[r²SCAN] NiB (nickel monoboride) (Cmcm), (0 0 1) face, film thickness 8.9 Å: density of states within about 0.2 eV of the Fermi level = 0.273 states/eV per atom
[HSEsol] NiAs-type SnCu, As_Cu center, As doping level: 6.25%: density of states within about 0.4 eV of the Fermi level = 0.300 states/eV per atom
[PBEsol] GdPd2Si (Pnma): longitudinal speed of sound in a polycrystal = 4.661 km/s, transverse speed of sound in a polycrystal = 2.347 km/s, elastic Debye temperature = 302.7 K
[BEEF-vdW] PbO (Pnma), sheet, 2 layers: hole mass (harmonic mean over directions) = 2.660 m_e
[r2SCAN+D4] Ba3Sr4(1 0 1) surface (I4/mmm), film thickness 14.2 Å: calculated band gap = 0.0 eV
[r2SCAN+SOC] Ca3Au4Ge2 (C2/m), (001) surface, 15.9 Å film (remark: doubtful: it includes the strain energy of another functional's geometry): surface energy = 0.7 J/m²
[HSE06] MgLa2VO6(11-20) surface (R-3), film thickness 5.5 Å: ionization energy = 5.0 eV
[rev-vdW-DF2] SnSe3(1 0 0) surface (P21/m), film thickness 16.8 Å: electron affinity = 4.6 eV